crystal	symmetry	theory	remark	net magnetization [μB per atom]
tetragonal BaSrCo2O4	I-4	r2SCAN+U	-	0.0
tetragonal CaCu2S2	I41/amd	DFT-HSE06	-	0.0
orthorhombic NiBeB	Cmcm	DFT-PBE	-	0.0
triclinic NaMnF3 (sodium manganese trifluoride)	P1	DFT-HSE06	-	0.7
rhombohedral Li3TlHg2Te4	R3m	DFT-r2SCAN	-	0.0
tetragonal BaLa2MnTe5	I4/mcm	DFT-PBE	-	0.0
monoclinic RbSbAs	C2/m	r2SCAN+rVV10	-	0.0
hexagonal ScVC2	P63/mmc	DFT-r2SCAN	-	0.0
YSb	P63/mmc	r2SCAN+rVV10	-	0.0
Li5Fe3Si2O10	P1	r2SCAN+U	the magnetic order is undecided	0.0
monoclinic Na2FeTeO6	P21/c	DFT-r2SCAN	-	0.0
Ba7Rh13	P-3m1	DFT-r2SCAN	-	0.0
orthorhombic Cs2Be3S4	Ibam	DFT-PBE	-	0.0
trigonal Eu2O2Se	P-3m1	DFT-r2SCAN	-	2.4
rhombohedral K3AgO2	R-3c	r2SCAN+rVV10	-	0.0
ZrCl2	R3m	DFT-PBE	-	0.0